Within r²SCAN, a neutral Ti interstitial in WTiC2 in P-6m2 (32-atom cell) is found to have a maximum host-atom displacement of 0.141 Å.